First-principles data

Calculations on an Ir interstitial in diamond cubic silicon (space group Fd-3m, No. 227) (spin-polarized, total moment 1 μB at charge state 0 and 0 μB at charge state -1) with DD-r2SCAN (remark: such values missed their lab check) yield an emission width at 0 K (electron capture at charge 0) of 0.10 eV and an emission width at 0 K (hole capture at charge -1) of 0.09 eV.